Computed values

According to r²SCAN, beta-molybdenum monoboride (space group Cmcm) (remark: not checked against measurements) has a Fermi surface area summed over both spins of 42.0 Å⁻², a mean Fermi velocity of 7.01 ×10⁵ m/s and a density of states at the Fermi level of 0.426 states/(eV atom).

At the RPBE-D3//r²SCAN+rVV10 level, N adatom on clean amorphous InGaZnO4 (0.86/nm² coverage) (remark: not checked against measurements; one small patch, and a learned potential made the glass; a bond of the surface opens) shows an adsorption energy (negative if bound) of -2.67 eV and an adsorption energy (against half a free N2 molecule) of 2.39 eV.

According to ωB97X-D3(BJ), gaseous Ir(SiH3)(CO)2 (name: dicarbonyl(silyl)iridium) has a zero-point energy of 1.152 eV.

At the r²SCAN+rVV10 level, a single Mo adatom on a single pseudomorphic layer of Zn on Cu(100) (remark: this method missed its lab check on metal adatoms; the adatom is metastable, as it's lower once it enters or rearranges the surface; the adatom is partly embedded, or the surface buckles under it; the added element's arrangement is assumed) shows an adsorption energy from the free atom (negative if bound) of -2.706 eV.

At the non-spin-polarized r²SCAN+rVV10//rev-vdW-DF2 level, the reaction SiCl3I* → SiCl3* + I* on tetragonal WSi2(112) (remark: the same calculation in rev-vdW-DF2 missed its lab check; these minima needn't be the lowest) shows a forward barrier from the local minimum just before the transition state of 0.411 eV and a reverse barrier from the local minimum just after the transition state of 2.144 eV.

At the DD-RSH-CAM level, C on O's site in Dy2O3 (space group Ia-3) shows a distance from the C atom to its nearest neighbour, O (charge +4) of 1.28 Å, a displacement of the C atom from the lattice site (charge +4) of 2.23 Å, a distance from the C atom to its nearest neighbour, O (charge +3) of 1.40 Å, a displacement of the C atom from the lattice site (charge +3) of 2.18 Å, a distance from the C atom to its nearest neighbour, O (charge +2) of 1.34 Å and a displacement of the C atom from the lattice site (charge +2) of 1.24 Å.

At the HSE06 at r²SCAN's lattice level, a nearest-neighbor H(i)–v(C) pair in C (carbon) (space group Fd-3m) (charge -1, C3v symmetry, local vibrational mode: the 2nd highest of 2, a bend or wag of H across its bond to C, 2-fold degenerate) shows a harmonic wavenumber of 1410 cm-1.

According to r²SCAN+rVV10, monoclinic (P21/c) ZrO2 with Y on 12.5% of the cation sites and compensating vacancies on 3.12% of the O sites, with the dopants clustered on neighbouring sites (σ = 0, Zr28Y4O62 supercell) has a mean Bader charge of Y of 2.23 e, a mean Bader charge of Zr of 2.68 e and a mean Bader charge of O of -1.35 e.

At the LC-ωPBE-D3(BJ)/SMD//B3LYP-D4 level, water-induced Ge–O bond scission in the SiGe-oxide model cluster Ge(OH)2F-OSiH3 in aqueous media (3 additional explicit water molecules, pure water, associative mechanism) (remark: this method missed its lab check; the change with temperature is unreliable) shows a log10 of the Eyring rate per bond in s⁻¹ (80 °C, in pure water) of 7.1 and a log10 of the Eyring rate per bond in s⁻¹ (160 °C, in pure water) of 6.6.

At the r²SCAN level, an O atom (bonded to 2 Ga and 1 Zn at 1.84 to 2.01 Å) in amorphous oxide of Ga and Zn in the atomic ratio 5:1 (non-defective cell, melt-quench realization 2) (remark: such values missed their lab check; a learned potential made the glass) shows a quadrupole coupling C_Q of ¹⁷O of 5.67 MHz and a field-gradient asymmetry η of 0.41.

At the HSE level, Ru on Hf's site in monoclinic HfO2 (space group P21/c) (charge +2, spin 1, about C1 symmetry, nucleus: Ru with 7 O at 1.85 to 2.13 Å, part of the defect and with the most spin) (remark: transition-metal guests' couplings missed their lab check; the orbital term is left out, and may be large) shows a principal ¹⁰¹Ru hyperfine value (smallest in size) of 47.1 MHz, a principal ¹⁰¹Ru hyperfine value (middle in size) of 66.0 MHz, a principal ¹⁰¹Ru hyperfine value (largest in size) of 82.5 MHz and a core-polarization part of the isotropic ¹⁰¹Ru hyperfine coupling of 20.7 MHz.

At the ωB97M-V/SMD//B3LYP-D4 level, the aqueous reaction between the HF2⁻ anion and SiCl(OH)2-Cl that breaks the Si–Cl bond (3 extra explicit H2O, [etchant] = 1 M, associative pathway) (remark: this method missed its lab check) shows an electronic energy of the reactant complex relative to the separated reactants of -59.8 kJ/mol, an electronic energy of the first transition state relative to the separated reactants (Si-F forms) of -34.4 kJ/mol, an electronic energy of the intermediate relative to the separated reactants (adduct) of -84.6 kJ/mol, an electronic energy of the second transition state relative to the separated reactants (Si-Cl breaks) of -78.9 kJ/mol and an electronic energy of the product complex relative to the separated reactants of -152.0 kJ/mol.

According to PBE0-D3(BJ), the gas-phase reaction Ru(C2H5)Cp(CO)2 → RuHCp(CO)2 + C2H4 (remark: a bond opens before this saddle, over an unknown barrier) has a magnitude of the transition state's imaginary frequency of 497 cm-1, a C-H distance in the transition state (breaking bond) of 1.73 Å, a Ru-C distance in the transition state (breaking bond) of 2.153 Å and a Ru-H distance in the transition state (forming bond) of 1.635 Å.

According to scalar-relativistic r²SCAN, an isolated Br⁰–Re⁰ atom pair (unrestricted formalism, lowest electronic state obtained) has a net number of unpaired spins (1.4 Å apart) of 0.00, a net number of unpaired spins (1.5 Å apart) of 2, a net number of unpaired spins (1.6 Å apart) of 4, a net number of unpaired spins (1.8 Å apart) of 4, a net number of unpaired spins (2 Å apart) of 4 and a net number of unpaired spins (2.2 Å apart) of 4.

According to r²SCAN, an O atom (bonded to 2 In and 2 Zn; to 2 In and 1 Zn without the defect; 2.56 Å from the defect) at interstitial H (charge -1; as H on metal; nearest metals In at 1.9 Å, In at 2.0 Å, Ga at 2.8 Å, Ga at 3.0 Å and In at 3.5 Å) in amorphous In-Ga-Zn oxide (In:Ga:Zn = 3:2:1) (remark: not checked against measurements; a learned potential made the glass; the structure isn't a minimum in HSE06; usually not the lowest form at this charge; without the cell's charged background, about 0.2 eV higher per unit of positive charge; with the core hole its sign may differ) has an initial-state O 1s binding-energy shift (relative to its element's mean in the defect-free film) of -0.47 eV and an initial-state O 1s binding-energy shift (relative to the same atom without the defect) of -0.18 eV.

At the scalar-relativistic MP2 level, an isolated pair of neutral Si and Hf atoms (lowest electronic state found, relative to the separate atoms) (remark: not checked against measurements; lacks spin-orbit coupling, which matters here) shows an interaction energy (0.9 Å apart) of 184.1 eV, an interaction energy (1 Å apart) of 117.5 eV, an interaction energy (1.1 Å apart) of 75.11 eV, an interaction energy (1.2 Å apart) of 47.78 eV, an interaction energy (1.3 Å apart) of 30.36 eV and an interaction energy (1.4 Å apart) of 19.11 eV.

According to transition-state theory on HSE06-D3(BJ)//r²SCAN+rVV10 with a CCSD(T) cluster correction, the etch step (*Si)3Si• + HCl(g) → (*Si)3SiCl + H(g) (the dangling bond taking Cl from HCl) on (111) surface of silicon with every outermost atom terminated by a single hydrogen atom (computational cell spanning 1.15 nm² in the surface plane) (remark: this method missed its lab check on barriers; semilocal DFT tends to lower or remove radicals' barriers) has a log10 of the rate of crossing the barrier in s⁻¹ (from the gas at 1 Torr, per free site, 25 °C) of -9.0, a log10 of the rate of crossing the barrier in s⁻¹ (from the gas at 1 Torr, per free site, 250 °C) of -3.5, a log10 of the rate of crossing the barrier in s⁻¹ (from the gas at 1 Torr, per free site, 600 °C) of -0.3 and a log10 of the rate constant of crossing the barrier in s⁻¹ (from the adsorbed state, 25 °C) of -1.5.

According to TASK on r²SCAN geometries, the (4,1) SF on the (0001) plane of SiC (silicon carbide) (space group P63mc) (polytype 4H, Zhdanov numbers along the outward normal of the Si face, one fault per 53 Å) (remark: not checked against measurements) has a computed band gap narrowing of 0.474 eV, a valence band edge relative to the perfect crystal's of 0.001 eV and a conduction band edge relative to the perfect crystal's of -0.473 eV.

According to r²SCAN on r²SCAN+rVV10 geometries, one Kr atom in amorphous Si2N2O (at one cell's bottleneck, in a ring of 6 Si, 5 N and 1 O atoms, centred 1.72 Å from the nearest atom of the undisturbed glass, closest contact Kr to Si 2.35 Å) (remark: not checked against measurements; a learned potential made the glass; bonds of the glass change) has a barrier to permeation (highest point of the easiest path through the glass, relative to the free gas) of 6.80 eV and a barrier to diffusion (highest point of the easiest path through the glass, relative to the lowest site) of 6.04 eV.

At the ωB97M(2)//PBE0-D3(BJ) level, the gas-phase reaction Hf(CH3O)(MeCp)2(CH3) → Hf(MeCp)2(CH3) + CH3O (remark: not checked against measurements) shows a reaction enthalpy at 298 K of 451.3 kJ/mol.

According to HSE06 on r²SCAN+rVV10 geometries, wurtzite ZnO with 8.33% Ca on the cation sublattice ((0001) layer biaxially strained by 0%, one Zn44Ca4O48 quasirandom cell, no configurational averaging) (remark: this method missed its lab check) has a computed band gap (counting any defect levels) of 2.8 eV.

At the RPBE ΔSCF on r²SCAN+rVV10 geometries level, a surface Ru atom (bonded to H and 9 Ru; level with the adsorbate-free surface's top heavy atom; one of 2 alike) beside reacted SiHMe3 (split into C3H9Si (on Ru) and H (on Ru)) on clean (0001) surface of ruthenium (adsorption density 0.99 nm⁻²) (remark: its lab check passed, but had no case like this; other products may be lower) shows a core-level Ru 3d5/2 binding energy (from the Fermi level, calibrated to one measured line) of 279.70 eV and a core-level Ru 3d5/2 binding-energy shift (relative to the substrate's own line) of -0.30 eV.

According to r²SCAN with spin–orbit coupling, C14 Laves phase Mg2Cu3Si (remark: not checked against measurements) has a Fermi surface area summed over both spins of 20.8 Å⁻², a mean Fermi velocity of 8.80 ×10⁵ m/s and a density of states at the Fermi level of 0.211 states/(eV atom).

According to PBE0-D3(BJ)//ωB97X-D3(BJ), the gas-phase dissociation Ru(chd)(CO)2 → Ru(CO)2 + chd (chd: 1,3-cyclohexadiene) (remark: not checked against measurements) has a bond dissociation energy at 0 K of 2.74 eV.